Computed values

Formula & Space group & Case & Theory & Remark & Defect formation energy [eV] \\
\hline
SrMg$_{2}$YAu$_{4}$ & R-3m, no. 166 & neutral Mg vacancy ($\mathrm{V_{Mg}}$), 32-atom supercell, referenced to the pure elements & PET-OMAD-S (machine-learned potential) & - & 1.40 \\
SnGe5 & P21 & neutral H interstitial, 24-atom cell, Sn-rich & TPSS & doubtful: it includes the strain energy of another functional's geometry & 0.82 \\
CaMnNiP2 & I-4m2 & neutral Ca vacancy, 25-atom cell, from the pure elements & PET-OMat-S (machine-learned potential) & - & 2.61 \\
KP2BiSe6 & P21 & neutral Se-on-Bi antisite, 40-atom cell, from the pure elements & MACE-MPA-0 (machine-learned potential) & - & 1.69 \\
Ge2BiSbSe5 & Cm & neutral Bi-on-Ge antisite (site 1 of 2), 36-atom cell, from the pure elements & HSE06 & doubtful: it includes the strain energy of another functional's geometry & 0.06 \\
HfZr3CN3 & P4mm & neutral Zr vacancy (next to 4 C and 2 N), 32-atom cell, from the pure elements & PBEsol & - & 6.02 \\
ZrFe$_{6}$P$_{4}$ & P-6m2, no. 187 & neutral Fe vacancy ($\mathrm{V_{Fe}}$) (4-fold site), 33-atom supercell, referenced to the pure elements & WC & doubtful: it includes the strain energy of another functional's geometry & 1.35 \\
Ca$_{3}$Bi$_{2}$Sb & P-31m, no. 162 & neutral Bi vacancy ($\mathrm{V_{Bi}}$), 36-atom supercell, referenced to the pure elements & PET-OMAD-S+D3(BJ) (machine-learned potential) & - & 1.30 \\
ordered KLiSe$_{0.5}$Te$_{0.5}$ & P4mm, no. 99 & neutral Se antisite on the Te site ($\mathrm{Se_{Te}}$), 48-atom supercell, referenced to the pure elements & HSE06 & - & -0.41 \\
ordered InSe$_{0.75}$S$_{0.25}$ & R3m, no. 160 & neutral In antisite on the Se site ($\mathrm{In_{Se}}$) (site 1 of 3), 32-atom supercell, referenced to the pure elements & HSE06+D3(BJ) & doubtful: it includes the strain energy of another functional's geometry & 3.44 \\
Ta$_{2}$TiC$_{3}$ & Pmmm, no. 47 & neutral Ta antisite on the Ti site ($\mathrm{Ta_{Ti}}$), 48-atom supercell, referenced to the pure elements & PBEsol & - & 0.71 \\
Sc$_{2}$HfInC & P4/mmm, no. 123 & neutral Hf antisite on the In site ($\mathrm{Hf_{In}}$), 30-atom supercell, referenced to the pure elements & PET-OMAD-S (machine-learned potential) & - & 2.95 \\
MgY$_{2}$SiO$_{6}$ & R-3, no. 148 & neutral Mg antisite on the Y site ($\mathrm{Mg_{Y}}$), 40-atom supercell, referenced to the pure elements & PBEsol & - & 5.02 \\
TiVCrMn & F-43m, no. 216 & neutral Cr antisite on the vanadium site ($\mathrm{Cr_{V}}$), 32-atom supercell, referenced to the pure elements & r2SCAN & - & 0.46 \\
YSc3In2N6 & P-3m1 & neutral N vacancy (next to 3 In and 3 Y), 36-atom cell, from the pure elements & r2SCAN & - & 3.02 \\
La$_{6}$PtSe$_{3}$S$_{2}$ & P-1, no. 2 & neutral Pt antisite on the La site ($\mathrm{Pt_{La}}$) (next to 2 Pt, 1 S and 3 Se), 36-atom supercell, referenced to the pure elements & r2SCAN+D3(BJ)-ATM & doubtful: it includes the strain energy of another functional's geometry & 2.48 \\
YPd$_{2}$Sb & P6$_{3}$/mmc, no. 194 & neutral Sb vacancy ($\mathrm{V_{Sb}}$), 32-atom supercell, referenced to the pure elements & r2SCAN+SOC & - & 2.75 \\
Y$_{3}$Ru$_{2}$Al$_{9}$ & Immm, no. 71 & neutral Al vacancy ($\mathrm{V_{Al}}$) (9-fold site), 42-atom supercell, referenced to the pure elements & HSE06 & doubtful: it includes the strain energy of another functional's geometry & 2.26 \\
Ta$_{2}$RuSi$_{2}$ & C2/m, no. 12 & neutral Si vacancy ($\mathrm{V_{Si}}$), 30-atom supercell, referenced to the pure elements & TPSS & doubtful: it includes the strain energy of another functional's geometry & 3.55 \\
Au$_{3}$SnSb$_{2}$ & I4/mmm, no. 139 & neutral Au vacancy ($\mathrm{V_{Au}}$) (next to 2 Sb and 4 Sn), 30-atom supercell, referenced to the pure elements & MACE-MPA-0 (machine-learned potential) & - & 0.76 \\
Cu$_{7}$Zn$_{2}$ & P-62m, no. 189 & neutral Cu vacancy ($\mathrm{V_{Cu}}$) (11-fold site), Zn-rich limit, 27-atom supercell & HSE06 & doubtful: it includes the strain energy of another functional's geometry & 0.68 \\
ordered Hg$_{0.2}$Zn$_{0.8}$S & I-4, no. 82 & neutral Hg antisite on the S site ($\mathrm{Hg_{S}}$) (next to 4 Zn), 30-atom supercell, referenced to the pure elements & r2SCAN & - & 5.00 \\
Y$_{2}$HfN$_{3}$ & I4/mmm, no. 139 & neutral Hf antisite on the Y site ($\mathrm{Hf_{Y}}$), 30-atom supercell, referenced to the pure elements & HSE06 & doubtful: it includes the strain energy of another functional's geometry & 0.18 \\
Sn2Ge3Si7 & Pm & neutral Si vacancy (site 1 of 7), 24-atom cell, from the pure elements & r2SCAN & doubtful & 2.17 \\
ordered Ge$_{0.375}$Si$_{0.625}$ & P-4m2, no. 115 & neutral Si antisite on the Ge site ($\mathrm{Si_{Ge}}$) (site 1 of 2), Ge-rich limit, 32-atom supercell & MACE-MPA-0 (machine-learned potential) & - & -0.10 \\
GaAl$_{2}$N$_{2}$As & P1, no. 1 & neutral Al vacancy ($\mathrm{V_{Al}}$) (next to 1 N), 24-atom supercell, referenced to the pure elements & optB88-vdW & doubtful: it includes the strain energy of another functional's geometry & 1.65 \\
Pd$_{12}$AuSn$_{3}$ & P4/mmm, no. 123 & neutral Pd vacancy ($\mathrm{V_{Pd}}$) (site 2 of 5), 32-atom supercell, referenced to the pure elements & PBEsol & - & 1.37 \\
Ir$_{3}$Ni & P4/mmm, no. 123 & neutral Ir vacancy ($\mathrm{V_{Ir}}$) (next to 12 Ir), Ir-rich limit, 32-atom supercell & PET-OMat-S (machine-learned potential) & - & 1.69 \\
Cd4Zn3Se2Te5 & R3m & neutral Cd vacancy (next to 4 Te), 42-atom cell, from the pure elements & PBEsol & - & 1.87 \\
Ca2YAgSe4 & P2/m & neutral Ag vacancy, 32-atom cell, from the pure elements & r2SCAN & - & 0.89 \\
ordered In$_{0.25}$Ga$_{0.5}$Al$_{0.25}$Sb & I-4, no. 82 & neutral In vacancy ($\mathrm{V_{In}}$), 32-atom supercell, referenced to the pure elements & optPBE-vdW & doubtful: it includes the strain energy of another functional's geometry & 1.74 \\
Y6CuBi2 & P31m & neutral Bi-on-Y antisite (11-fold site), 27-atom cell, from the pure elements & PBEsol & - & 0.26 \\